DFT results

GGA-PBE predicts that Fe2KAs2 (I4/mmm) has a net magnetic moment μ of 0.33 μB per atom.